Calculated properties

We ran DFT-PBEsol on Ti-substituted Pbca HfO2 (antipolar orthorhombic), Ti/(all cations) = 25% (relaxed lattice parameters and positions (zero stress), one Hf24Ti8O64 SQS, no configurational averaging) (remark: not checked against measurements) and found that its energy relative to the polar orthorhombic Pca2_1 phase is -9.3 meV per formula unit. We ran DFT (LDA) on boron-doped Hf0.5Zr0.5O2, antipolar orthorhombic phase (Pbca), 12.5% of cation sites doped, 3.12% of oxygen sites vacant as compensation (relaxed lattice parameters and positions (zero stress), one Hf14Zr14B4O62 SQS, no configurational averaging) (remark: not checked against measurements) and found that its energy relative to the polar orthorhombic Pca2_1 phase is -3.1 meV per formula unit.